First-principles data

substitutional boron impurity at the amorphous-Ti0.50Si0.50-on-Si contact (sample 23, atomic plane 1, Si site 1, first shell of 1 Ti and 4 Si) by r2SCAN (our DFT code, on VASP's structure) → segregation energy ΔE_seg vs. bulk -0.63 eV, electron barrier height shift 0.130 eV
interstitial P in the amorphous film of an a-Ti0.62(Si,Ge)0.38/Si0.5Ge0.5 contact (site 1, 4 Ti, 2 Ge and 1 Si neighbors, sample 4) by HSE06 + spin-orbit coupling → segregation energy ΔE_seg vs. bulk -1.37 eV, electron barrier height shift 0.041 eV
Ga-on-Si substitution with 6 Ti and 3 Si neighbours in the film of the a-Ti0.50Si0.50-on-Si contact (site 5, sample 2) by HSE06 (VASP, unrelaxed, k points: 2) → segregation energy ΔE_seg vs. bulk -0.55 eV, electron barrier height shift 0.002 eV
Sn for Si in plane 4 (site 1, with 1 Ge and 3 Si as neighbours) at a contact of amorphous Ti0.33(Si,Ge)0.67 on Si0.5Ge0.5, sample 4 by r2SCAN (our DFT code, on VASP's structure) → segregation energy ΔE_seg vs. bulk -0.06 eV, electron barrier height shift 0.013 eV